SrAuIn (Pnma) by hybrid DFT (HSE06) -> V/N 26.6 Å^3/atom
NbFe3Te4 (P-43m) by PET-OMat-S (machine-learned potential) -> isotropic aggregate V_P 2.417 km s⁻¹, polycrystalline shear wave velocity 1.209 km s⁻¹, Θ_D (elastic) 135.7 K
Li3AuCl4 (R3m) by hybrid DFT (HSE06) -> calculated band gap 3.02 eV
IrCo4Ni3 (P3m1) by DFT (r2SCAN) -> V/N 11.3 Å^3/atom
HfTi2N3 (C2/m), -1% (010) biaxial strain by DFT (PBEsol) -> calculated band gap 0.00 eV
Ba2Au2STeF2 (P4mm) by hybrid DFT (HSE06) -> calculated density 7.889 g/cm^3, mean nearest-neighbour distance 2.702 Å, lattice parameter along the a axis 4.402 Å, Au-site bond length averaged over the 8 nearest neighbours 2.947 Å
La4ScSbSe2 (P2/m), same cell size and shape as La4BiSbSe2 by hybrid DFT (HSE06) -> calculated band gap 0.00 eV
TiMoAlC (P-3m1) by DFT (LDA) -> V/N 13.1 Å^3/atom
Ca2ZnWO6 (I4/m) by DFT (PBEsol) -> median optical transition energy 6.903 eV
Cu3Ga2Sb (P4/mmm) by DFT (r2SCAN) -> E_form 0.17 eV/atom
KAgHgS2 (C2/m), +3% (010) biaxial strain by SevenNet-l3i5 (machine-learned potential) -> ΔE vs. the undeformed cell 4.984 meV atom⁻¹, mean biaxial stress (tension positive) 0.862 GPa
LaPdSi2 (Cmcm), +0.75% (001) biaxial strain by hybrid DFT (HSE06) -> ΔE vs. the undeformed cell 1.127 meV atom⁻¹, mean biaxial stress (tension positive) 1.242 GPa